Crystal, Symmetry, Case, Theory, Remark, Result
monoclinic hafnium oxide, P21/c, "vacant oxygen site complexed with a vacant oxygen site (Vac_O–Vac_O), on the O site with 4 Hf neighbours at a mean 2.20 Å and the O site with 4 Hf neighbours at a mean 2.20 Å, net spin 1 μB at charge -1 and 0 μB at charge -2", r2SCAN + one-dimensional multiphonon theory with HSE06 coupling, "the spin is unsure; other routes probably dominate; such values missed their lab check badly, and real capture can be far faster", "direct nonradiative multiphonon electron capture cross section at room temperature, initial charge state -1 7e-21 cm²"
rutile germanium dioxide, -, "mercury substituting for germanium (Hg_Ge), net spin 2 μB at charge 0 and 1 μB at charge -1", HISS + one-dimensional multiphonon theory with HSE06 coupling, "from an extrapolated curve; such values missed their lab check badly, and real capture can be far faster", "direct nonradiative multiphonon electron capture cross section at room temperature, initial charge state 0 3.9e-24 cm²"
gallium nitride (GaN), -, "iron substituting for gallium complexed with a vacant gallium site (Fe_Ga–Vac_Ga), net spin 5 μB at charge -1 and 6 μB at charge -2", DD-r2SCAN + one-dimensional multiphonon theory with HSE06 coupling, "may be a broken-symmetry spin state; the spin is unsure; from an extrapolated curve; other routes probably dominate; such values missed their lab check badly, and real capture can be far faster", "direct multiphonon-emission cross section for valence-band hole capture at room temperature, q = -2 1.2e-22 cm²"
rutile (titanium dioxide), -, "cobalt substituting for titanium (Co_Ti), net spin 1 μB at charge 0 and 2 μB at charge -1, in a metastable form at charge -1", HISS + one-dimensional multiphonon theory with HSE06 coupling, "the same atoms are lower as another defect; a lower electronic state was found; depends on the cell's size; the host also self-traps holes; other routes probably dominate; depends on where the coupling is taken; such values missed their lab check badly, and real capture can be far faster", "direct multiphonon-emission cross section for valence-band hole capture at room temperature, q = -1 3e-19 cm²"
BN, F-43m, "Cr on B's site, net spin 4 μB at charge -1 and 5 μB at charge -2", HSE06 + one-dimensional multiphonon theory, "the carrier changes its orbital on the way; such values missed their lab check badly, and real capture can be far faster", "direct nonradiative multiphonon electron capture cross section at room temperature, initial charge state -1 3.2e-18 cm²; direct nonradiative multiphonon electron capture cross section at T = 150 K, initial charge state -1 5.1e-19 cm²; direct nonradiative multiphonon electron capture cross section at T = 450 K, initial charge state -1 7.3e-18 cm²; nonradiative electron capture coefficient at room temperature, direct multiphonon emission, for a center initially in charge state -1 5.9e-11 cm³/s; activation energy of the electron capture cross-section near 300 K, charge state -1 0.06 eV"
alpha-quartz SiO2, P3221, "F on O's site next to Hf on Si's site, net spin 0 μB at charge +1 and 1 μB at charge 0, in a metastable form at charge 0", HISS + one-dimensional multiphonon theory with HSE06 coupling, "it has rearranged away from the named sites; one charge is never the lowest (negative U); one vibration describes it poorly; from an extrapolated curve; near or past the s-wave limit, so it only shows fast capture; such values missed their lab check badly, and real capture can be far faster", "direct nonradiative multiphonon electron capture cross section at room temperature, initial charge state +1 1.8e-12 cm²"
monoclinic ZrO2, P21/c, "C on O's site, on the O site with 4 Zr neighbours at a mean 2.21 Å, net spin 1 μB at charge +1 and 0 μB at charge 0, in a metastable form at charge +1", DD-r2SCAN + one-dimensional multiphonon theory with HSE06 coupling, "one charge is never the lowest (negative U); other routes probably dominate; depends on where the coupling is taken; such values missed their lab check badly, and real capture can be far faster", "direct nonradiative multiphonon electron capture cross section at room temperature, initial charge state +1 1.3e-18 cm²"
sinoite (disilicon dinitride oxide), -, "vanadium substituting for silicon, net spin 0 μB at charge +1 and 1 μB at charge 0", DD-r2SCAN + one-dimensional multiphonon theory with HSE06 coupling, "depends on where the coupling is taken; such values missed their lab check badly, and real capture can be far faster", "direct multiphonon-emission cross section for valence-band hole capture at room temperature, q = 0 5.9e-21 cm²"
rutile tin dioxide, P42/mnm, "indium substituting for tin (In_Sn), net spin 2 μB at charge +1 and 1 μB at charge 0", HSE06 + one-dimensional multiphonon theory, "from an extrapolated curve; such values missed their lab check badly, and real capture can be far faster", "direct multiphonon-emission cross section for valence-band hole capture at room temperature, q = 0 2.6e-17 cm²; direct multiphonon-emission cross section for valence-band hole capture at 150 K, q = 0 1e-18 cm²; direct multiphonon-emission cross section for valence-band hole capture at 450 K, q = 0 1e-16 cm²; hole trapping coefficient at room temperature via direct multiphonon emission, trap charge state 0 prior to capture 2.6e-10 cm³/s; activation energy of the hole capture cross section near 300 K for charge state 0 0.10 eV"
β-silicon nitride, -, "carbon substituting for silicon complexed with germanium substituting for silicon (C_Si–Ge_Si), net spin 1 μB at charge +1 and 0 μB at charge 0, in a metastable form at charge 0", r2SCAN + one-dimensional multiphonon theory with HSE06 coupling, "one vibration describes it poorly; from an extrapolated curve; such values missed their lab check badly, and real capture can be far faster", "direct multiphonon-emission cross section for valence-band hole capture at room temperature, q = 0 5e-22 cm²"
cubic scandium oxide, Ia-3, "vacant oxygen site (Vac_O), net spin 1 μB at charge +1 and 0 μB at charge 0", HISS + one-dimensional multiphonon theory with HSE06 coupling, "other routes probably dominate; such values missed their lab check badly, and real capture can be far faster", "direct nonradiative multiphonon electron capture cross section at room temperature, initial charge state +1 1.5e-16 cm²"
zircon-type hafnium silicate, -, "zinc substituting for hafnium (Zn_Hf), net spin 0 μB at charge 0 and 1 μB at charge -1, in a metastable form at charge -1", HSE06 + one-dimensional multiphonon theory, "a lower electronic state was found; one charge is never the lowest (negative U); one vibration describes it poorly; from an extrapolated curve; such values missed their lab check badly, and real capture can be far faster", "direct nonradiative multiphonon electron capture cross section at room temperature, initial charge state 0 4.3e-16 cm²; direct nonradiative multiphonon electron capture cross section at T = 150 K, initial charge state 0 5.3e-16 cm²; direct nonradiative multiphonon electron capture cross section at T = 450 K, initial charge state 0 4.4e-16 cm²; nonradiative electron capture coefficient at room temperature, direct multiphonon emission, for a center initially in charge state 0 2e-09 cm³/s; activation energy of the electron capture cross-section near 300 K, charge state 0 0.00 eV"